{"compound": "WGe5C6", "space_group": "C222, no. 21", "method": "PBEsol", "bulk modulus [GPa]": 178}
{"compound": "Pt4In5Hf", "space_group": "C2/m, no. 12", "method": "MACE-MPA-0 (machine-learned potential)", "bulk modulus [GPa]": 104}
{"compound": "MoTiV2S8", "space_group": "Pmm2, no. 25", "method": "rVV10", "bulk modulus [GPa]": 52}
{"compound": "BiTlAg2I4Br2", "space_group": "P1, no. 1", "method": "PBEsol", "bulk modulus [GPa]": 15}
{"compound": "CoRuSrAs2", "space_group": "I-4m2, no. 119", "method": "MACE-MPA-0 (machine-learned potential)", "bulk modulus [GPa]": 78}
{"compound": "BeCu2SnSeS3", "space_group": "P1", "method": "PBEsol", "bulk modulus [GPa]": 81}
{"compound": "PbSi7C8", "space_group": "F-43m", "method": "PET-OMAD-S (machine-learned potential)", "bulk modulus [GPa]": 195}
{"compound": "Mo3TiC2Sn2", "space_group": "P3m1, no. 156", "method": "PBEsol", "bulk modulus [GPa]": 183}
{"compound": "GaSiCN", "space_group": "P3m1, no. 156", "method": "PET-OMAD-S (machine-learned potential)", "bulk modulus [GPa]": 199}
{"compound": "ZnCo2Cr", "space_group": "Fm-3m, no. 225", "method": "PBEsol", "bulk modulus [GPa]": 231}
{"compound": "AlAg2Sc3", "space_group": "P-3m1, no. 164", "method": "PBEsol", "bulk modulus [GPa]": 89}
{"compound": "ScBi3S3Te3", "space_group": "Pm, no. 6", "method": "PET-OMat-S+D3(BJ) (machine-learned potential)", "bulk modulus [GPa]": 36}